| Formula | System | Theory | Substitution energy E_sub [eV] |
|---|---|---|---|
| tetragonal rutile SnO₂ | B_Sn, 1 in 8 | SevenNet-0 (machine-learned potential) | 1.66 |
| bcc In | Pb_In, 1 in 32 | PET-OMat-S (machine-learned potential) | 0.02 |